First-principles data

| crystal | symmetry | system | theory | Bethe-Salpeter exciton binding energy E_b of the first C 1s absorption peak [eV] | C K-edge XLD [Mb] |
|---|---|---|---|---|---|
| Ba₃Si₄C₂ | I4/mcm, tetragonal | element: C | BSE on r2SCAN | 0.5 | 5.80 |